HSE06 on r2SCAN+rVV10 geometries gives a free-standing (112) slab of tetragonal (P42/nmc) ZrO2 with 8 cation layers (top and bottom surfaces each with 1 × (3 O removed, 2 N put in their place) per 37 Å² in-plane cell, indices in the 3.6 × 3.6 × 5.2 Å basis) (remark: not checked against measurements; it may have no barrier to the lower form; only metastable; the k-mesh can miss a band edge) an EEA from the bulk CB edge on the high-vacuum-level side of the film of 1.03 eV and a bulk-referenced electron affinity (lower-vacuum-level side) of 0.84 eV.